DFT results

ωB97X-D3(BJ) run on transition state of the gas-phase protolysis Cu(acac)2 + HN(CH3)2 → Cu(N(CH3)2)(acac) + Hacac, doublet path; Hacac: acetylacetone (enol), acac: acetylacetonate finished: Cu-O distance (breaking bond) = 2.36 Å, Cu-O Mayer bond order (breaking bond) = 0.11, H-N distance (breaking bond) = 2.14 Å, H-N Mayer bond order (breaking bond) = 0.05, Cu-N distance (forming bond) = 1.84 Å, Cu-N Mayer bond order (forming bond) = 0.90